Simulation summary

- 4H-silicon carbide in P63mc, No. 186, Mg-for-Si substitution (Mg_Si), 4H polytype, charge 0, spin 1, on the quasi-cubic site of Si, about Cs symmetry, nucleus: C with 4 Si at 1.88 to 1.90 Å, 2.89 Å from the atom with the most spin, mean of 2 alike: PBEsol on HSE06 geometries isotropic ¹³C hyperfine coupling a 4.81 MHz, axial ¹³C hyperfine coupling b (A∥ = a + 2b) 3.05 MHz, net spin on the atom (in its Voronoi cell) 0.057 electrons
- C in Fd-3m, F on C's site, charge -2, spin 1/2, about Cs symmetry, nucleus: C with 3 C at 1.45 to 1.46 Å, 2.95 Å from the atom with the most spin, mean of 2 alike: r2SCAN on HSE06 geometries (remark: in a test radical the isotropic part was over 25% off the all-electron value) isotropic ¹³C hyperfine coupling a 26.8 MHz, axial ¹³C hyperfine coupling b (A∥ = a + 2b) 11.4 MHz